Computed values

Calculations on the recoil ejection of O from the surface of chlorinated monoclinic HfO2(-111) with 2.3 terminal and 6.9 bridging Cl per nm² (kick along the outward normal to the O atom, which has 4 O-Hf bonds to the surface and lies 3.14 Å below the highest atom, 1.31 nm² cell at 0 K, one trajectory after a recoil of 13.65 eV) with r2SCAN molecular dynamics yield an atomic-sphere magnetic moment of the O at t = 96.44 fs of 1.54 Bohr magnetons.